| crystal | space group | case | method | calculated smallest direct gap [eV] | experiment |
|---|---|---|---|---|---|
| Na3Ag2Cl5 | Immm, No. 71 | (010)-oriented surface, 8.3 Å thick film | DFT-PBEsol | 2.047 | - |
| wurtzite MgO | - | (11-20)-oriented surface, 5.0 Å thick film | HSE06+D3(BJ) | 4.229 | bulk MgO (Fm-3m): band gap 7.7 eV (approximate) |
| InGaSb2 | P3m1 | (11-20) surface, 4.5 Å film | DFT-r2SCAN | 1.552 | bulk Ga0.5In0.5Sb (alloy, F-43m): band gap 0.34 eV |
| KGaF4 | I-4m2, No. 119 | (100)-oriented surface, 3.7 Å thick film | DFT-PBEsol | 4.535 | - |
| Ga2AlP3 | I-4m2, No. 119 | (100)-oriented surface, 5.8 Å thick film | HSE06@PBE | 1.377 | - |
| zinc-blende ZnSe | F-43m | (110) surface, 6.0 Å film | DFT-PBE | 2.103 | bulk ZnSe (cubic, F-43m): band gap 2.8 eV |
| BeZnSe2 | I-42d | - | HSE06@PBE | 3.395 | - |
| BaCdSbF | P4/nmm, No. 129 | (100)-oriented surface, 9.3 Å thick film | rev-vdW-DF2 | 0.628 | - |